First-principles data

| Crystal | Symmetry | Theory | Formation energy per atom [eV/atom] |
|---|---|---|---|
| Zr3Ir5Be2 | P4/mbm | DFT (r2SCAN) | -0.97 |
| ScHf₄N₄ | I4/m | DFT (r2SCAN) | -1.75 |